{"formula": "Al diffusion along the coincidence interface of Cu(111) with Ta-terminated WC-type TaN(0001)", "case": "surface cell ratio 4:3, misorientation 30°, ε1 = -0.6% and ε2 = -0.6% in TaN", "xc": "GGA-PBEsol", "remark": "the same calculation in r2SCAN missed its lab check; an idealized interface; may depend on the cell's width", "activation energy in the easiest direction minus the bulk value [eV]": -0.73, "E_a,gb(min) − E_a,bulk + ΔE_seg [eV]": -0.83}
{"formula": "a-Ta₂O₅ slab with 4.7 surface OH per nm²", "case": "reaction O-H* + HfCp(OMe)3 → O-Hf(OMe)3* + CpH (HfCp(OMe)3 = (cyclopentadienyl)trimethoxohafnium), supercell area of 1.27 nm²", "xc": "r2SCAN+rVV10", "remark": "this method missed its lab check on barriers; one patch of a glass that a learned potential made; the slab has a lower form", "transition-state level, with the zero of energy at the separated reactants [eV]": -1.25}